First-principles data

initially bare Mo(100), after adsorbing 5.1 H per nm², 0.79 nm² cell by r2SCAN+rVV10 (remark: a rebuilt layer, which a real surface needn't reach; from a provisional projection; r2SCAN+rVV10's magnetism here may be an artefact) -> mean ICOHP of the intact Mo–Mo back bonds before modification, for surface Mo bonded to 1 H of the added atoms -2.21 eV, mean ICOHP of the intact Mo–Mo back bonds after modification, for surface Mo bonded to 1 added H -1.89 eV